{"compound": "aqueous-phase Si–H bond scission in SiH3-H by water (aided by H3PO4)", "system": "3 further explicit waters, etchant at 1 mol/L, direct path with no adduct", "method": "LC-ωPBE-D3(BJ)/SMD//B3LYP-D4", "remark": "this method missed its lab check", "reactant-complex free energy at 25 °C, referenced to the free reactants [kJ mol⁻¹]": 26.0, "relative Gibbs free energy of the TS for Si–O formation, Si–H cleavage and 4 H transfers at 25 °C (separated reactants = 0) [kJ mol⁻¹]": 125.9, "relative Gibbs energy of the post-reaction complex (25 °C, separated reactants as zero) [kJ mol⁻¹]": -30.0}
{"compound": "amorphous oxide with a metal composition of In:Ga:Zn = 1:3:6", "system": "O atom (bonded to 1 In and 2 Zn; 2.74 Å from the defect) at an O vacancy (charge +2; the missing O was bonded to 4 Zn; nearest metals Zn at 2.1 Å, Zn at 2.6 Å, Zn at 2.8 Å, Zn at 2.9 Å and Ga at 3.5 Å)", "method": "r2SCAN", "remark": "not checked against measurements; a learned potential made the glass; without the cell's charged background, about 0.2 eV higher per unit of positive charge; with the core hole its sign may differ", "initial-state O 1s core-level binding energy shift relative to the O average in the defect-free film [eV]": 0.05, "change in the atom's initial-state O 1s binding energy on introducing the defect [eV]": 0.71}
{"compound": "gas-phase formation of NbCl2I3 and HCl from NbCl3I2 and HI by protonolysis", "method": "CCSD(T)//ωB97X-D3(BJ)", "remark": "the same calculation in ωB97M-V missed its lab check on activation energies; its basis overbinds saddles with such heavy atoms, so the barrier is probably too low", "H(TS) − H(separated reactants) at 298 K on the singlet (S = 0) surface [kJ mol⁻¹]": 20.2}
{"compound": "Ta-site Be in amorphous Ta50Si20N30", "system": "mean over sites", "method": "PBEsol on r2SCAN geometries", "remark": "not checked against measurements; a learned potential made the glass; some hops end in hardly any well; sites were chosen for an easy hop of the host's atom", "vacancy exchange barrier with a neighboring Ta vacancy [eV]": 0.66}
{"compound": "wurtzite AlN", "space_group": "P63mc, #186", "system": "Si_{Al}–Va_{N} complex, charge -1, spin 1/2, about Cs symmetry, nucleus: Si with 3 N at 1.83 to 1.87 Å, part of the defect, 2.78 Å from the atom with the most spin", "method": "r2SCAN on HSE06 geometries", "remark": "the isotropic part lacks core polarization", "²⁹Si isotropic hf coupling (A_xx + A_yy + A_zz)/3 [MHz]": 2.52, "silicon-29 dipolar hyperfine coupling constant (A∥ − A_iso)/2 [MHz]": -3.15}
{"compound": "hydroxylated α-Al2O3(0001) (15.3 bridging OH/nm²)", "system": "S atom (in a molecule with no bond to the surface; bonded to H and C; accepting an H bond from O, donating an H bond to O) of intact adsorbed PhSH, coverage 0.73 per nm²", "method": "r2SCAN ΔSCF on r2SCAN+rVV10 geometries", "remark": "its lab check passed, but had no case like this", "binding energy E_b of the sulfur 2p3/2 level with respect to the vacuum level of the surface without adsorbates (calibrated to one measured line) [eV]": 167.90}
{"compound": "dissociation of adsorbed C2H4 into CH2CH* and H* on Al-terminated ZrAl3(110) (D0₂₃ structure)", "method": "harmonic transition-state theory on RPBE//rev-vdW-DF2", "decadic logarithm of the forward rate coefficient in s⁻¹ at 200 °C": 0.2, "decadic logarithm of the forward rate coefficient in s⁻¹ at 300 °C": 2.5, "decadic logarithm of the forward rate coefficient in s⁻¹ at 400 °C": 4.0, "log10 of the backward rate constant in site⁻¹ s⁻¹ at 300 °C and unit coverages": 4.3, "log10 of the reactive sticking coefficient at 300 °C": -9.7}
{"compound": "alpha-quartz SiO2", "space_group": "P3221", "system": "C on O's site next to Mg on Si's site, in its lowest form at each charge", "method": "HSE06", "remark": "depends on the cell's size; the spin is unsure; the supercell may bias an open shell's anisotropy; it may have changed its form; not checked against measurements", "(+1/0) charge transition level above the VBM at +2% biaxial strain in the (001) plane [eV]": 4.096}
{"compound": "OsAl", "space_group": "Pm-3m", "system": "free-standing 0.96 nm diameter [100] nanowire, 16 atoms per repeat, as Al8Os8", "method": "PBEsol on rescaled r2SCAN geometries", "remark": "this method missed its lab check on elements' work functions; partly reconstructed from the ideal cut", "work function [eV]": 4.25}
{"compound": "baddeleyite-type HfO2", "system": "Sn_{Hf}–Zr_{Hf} complex, charge -1, spin 1/2, about C1 symmetry, nucleus: Hf with 7 O at 2.06 to 2.23 Å, 4.0 Å from the atom with the most spin", "method": "PBEsol on HSE06 geometries", "remark": "this charge is never the stable one", "N↑ − N↓ in the atom's Voronoi cell [electrons]": 0.009}
{"compound": "cubic Sc2O3", "space_group": "Ia-3", "system": "F migration by the vacancy mechanism, path: the lowest for long-range travel, on O's site, paired with a vacancy of O, charge +3", "method": "r2SCAN", "remark": "the pair may not be bound; a rival form or path lies close; not checked against measurements", "migration volume ΔV_m = ∂E_m/∂P [Å3]": 3.5, "lowest slope of migration energy vs. tensile biaxial strain in the (001) plane among hop orientations [meV/%]": -86, "highest slope of migration energy vs. tensile biaxial strain in the (001) plane among hop orientations [meV/%]": -14, "lower limit over orientations of the slope of hopping barrier versus tensile strain, uniaxial loading along [110] [meV/%]": -49, "max. dE_m/dε over orientations (uniaxial stress ∥ [110], tensile ε > 0) [meV/%]": 20}
{"compound": "aqueous oxidation of the Si-Si bond of Si(NH2)3-SiH3 (a cluster model of silicon-rich nitride) by peracetic acid", "system": "3 further explicit waters, etchant at 1 mol/L, multistep oxidation", "method": "ωB97M-V/SMD//B3LYP-D4", "remark": "this method missed its lab check; the change with temperature is unreliable", "effective activation Gibbs energy at 80 °C (maximum rise above the lowest preceding minimum, reactants included) [kJ mol⁻¹]": 46.7, "log10 of the Eyring rate constant per bond (s⁻¹) at 80 °C and 1 M etchant": 6.0}
{"compound": "NiSi2", "space_group": "Fm-3m, #225", "system": "Pd_{Ni} defect", "method": "r2SCAN", "remark": "not checked against measurements", "Pd impurity formation energy, referenced to bulk Pd and bulk Ni [eV]": 0.86}
{"compound": "Al(CH3)3 adsorbed on the Al-terminated (001) face of θ-CuAl2 after iodine preadsorption to 6.8 atoms per nm²", "system": "1.46 nm² cell", "method": "rev-vdW-DF2", "remark": "the surface itself rearranges", "net adsorbate charge (Bader partitioning of the electron density) [e]": -0.04, "adsorption-induced work function change [eV]": 0.26, "highest harmonic vibrational frequency of the adsorbate [cm^-1]": 3000}
{"compound": "ordered Hf0.5Zr0.5O2", "space_group": "Pc, #7", "system": "N_{O}–N_{O} complex, polar orthorhombic phase, Hf and Zr in alternate (001) planes, charge -1, spin 1/2, on the O site with 2 Hf and 1 Zr at a mean 2.11 Å and the O site with 2 Hf and 2 Zr at a mean 2.19 Å, about C1 symmetry, nucleus: O with 2 Zr at 2.14 to 2.26 Å and 2 Hf at 2.15 to 2.25 Å, 2.79 Å from the atom with the most spin", "method": "HSE06", "remark": "this charge is never the stable one", "principal component of A(¹⁷O) with the smallest absolute value [MHz]": -7.00, "principal component of A(¹⁷O) with the second-largest magnitude [MHz]": -7.09, "oxygen-17 hyperfine interaction tensor eigenvalue farthest from zero [MHz]": -19.6, "core correction A_1c to the ¹⁷O Fermi-contact hyperfine coupling [MHz]": 3.15}
{"compound": "reaction Co(Me-amd)2* → Co(Me-amd)* + Me-amd* on Co/Si-terminated CoSi(100) precovered with 6.4 Cl per nm²", "system": "1.56 nm² cell, Me-amd: N,N'-dimethylacetamidinate", "method": "RPBE//rev-vdW-DF2", "remark": "the barrier may be far too high, as the path may not begin at the reactant's lowest pose; no saddle, and the path may rise further; DFT didn't follow the whole path; the reactant is unbound in this method, so this means little", "barrier along the proposed path, relative to the adsorbed reactant [eV]": 0.75}